Calculated properties

At the level of a mean-field microkinetic model on rev-vdW-DF2 (worse than guessing on published processes), the Ru(Me-amd)2(CO)2/CH3OH thermal ALD process for Ru on Ru(10-15) (doses: 10 Pa for 2 s then 100 Pa for 10 s, with 5 s purges, Me-amd: N,N'-dimethylacetamidinate) (remark: this model missed its lab check; every site acts as a step edge in the model; the precursor already loosens a ligand as it lands; the model has no sink for the precursor's carbon, so any that stays limits growth; no growth of Ru, with solid C favoured; that may be false, as this functional puts deposition too far uphill; not yet steady) shows a net growth per cycle of ruthenium at a deposition temperature of 400 °C of 0.030 atoms/nm².